Calculated properties

Compound; Space group; Method; Remark; Energy of mixing from PbTe2 and GeTe2 in the I4/mcm structure [meV/atom]
Pb₃GeTe₈; P422; HSE06 hybrid DFT; doubtful: the cell and its end members may not have kept one structure; 8.048
PbGeTe₄; I422; DFT (PBEsol); doubtful: the cell and its end members may not have kept one structure; 33.96